Within PBEsol, orthorhombic iridium copper fluoride IrCuF8 in Imm2 (uniaxially strained by -0.75% along [100]) is found to have a maximum first-shell Ir–neighbour separation r_max of 1.928 Å and an average strain perpendicular to the loading direction of 0.204 %.